Computed values

We ran harmonic transition-state theory on optB88-vdW//rev-vdW-DF2 on the reaction Ni(EtCp)2* → Ni(EtCp)* + (EtCp)* on Ni/Si-terminated NiSi(111) precovered with 5.2 Cl per nm² (supercell area of 1.54 nm²) (remark: the same calculation in rev-vdW-DF2 missed its lab check on clean surfaces' barriers; the layer rearranges into a higher form than its reference, and a lower one may exist; the search may have missed a lower arrangement of the layer; a lower path may have been missed; any barrier to entering the layer is left out; DFT didn't follow the whole path; the saddle is mainly another motion than the bond's breaking; may be too fast, as any rise to the separated fragments isn't counted) and found that its log10 of the reaction probability per collision from the gas (300 °C, if the layer doesn't block it) is -4.7.

When the reaction (CH3)3CNH2* → CH3C(CH2)(CH3)NH2* + H* on Ru(0001) precovered with 7.9 NH per nm² (1.02 nm² cell) is calculated with harmonic transition-state theory on RPBE//rev-vdW-DF2 (remark: any barrier to entering the layer is left out; may be too fast, as any rise to the separated fragments isn't counted), the log10 of the reaction probability per collision from the gas (300 °C, if the layer doesn't block it) is -21.7.